Calculated properties

antifluorite lithia(110), 11.3 Å thick | SCAN (remark: doubtful: it includes the strain energy of another functional's geometry) | surface formation energy: 1.1 J/m^2
rhombohedral MgLaAu4Zn2(10-10) (R-3m), 3.9 Å thick | PET-MAD-S 1.6 (machine-learned potential) | surface formation energy: 1.0 J/m^2
Fe4Ni (R-3m), (10-11) surface, 8.4 Å film | r2SCAN | surface formation energy: 2.4 J/m^2
tetragonal Ti3In(100) (I4/mmm), 6.0 Å thick | vdW-DF3-opt2 (remark: doubtful: it includes the strain energy of another functional's geometry) | surface formation energy: 1.9 J/m^2
KPbBi (P63mc), (10-10) surface, 16.1 Å film | SevenNet-l3i5 (machine-learned potential) | surface formation energy: 0.2 J/m^2
orthorhombic SrMgAgAl2(010) (Imm2), 9.0 Å thick | BEEF-vdW (remark: doubtful: it includes the strain energy of another functional's geometry) | surface formation energy: 0.9 J/m^2
Ca3Pd4Bi2 (C2/m), (001) surface, 8.9 Å film | r2SCAN | surface formation energy: 0.8 J/m^2
cubic CrRh3(111) (Pm-3m), 4.3 Å thick | r2SCAN+rVV10 (remark: doubtful) | surface formation energy: 2.5 J/m^2